At the ωB97M-V/SMD//B3LYP-D4 level, the second intermediate in the aqueous cleavage of the Zn-O bond of Zn(OH)(H2O)2-OZn(OH)(H2O)2 (a cluster model of an oxide of In, Ga, Zn or Sn, such as IGZO or ITO) by two HF (3 further explicit waters, etchant at 1 mol/L, its parts already together, a path on which the metal first binds the new group; at this point: with the bond whole and a new group other than water on the metal) shows a bond order (Wiberg) of the Zn–O linkage to the departing fragment of 0.16 and a net atomic charge of the leaving O from IAO population analysis of -1.08 e.